DFT results

formula & space group & method & energy of mixing from Lu3CuO6 and Sc3CuO6 in the P-1 structure [meV/atom] \\
\hline
LuSc2CuO6 & P-1 & r2SCAN meta-GGA & 26.91 \\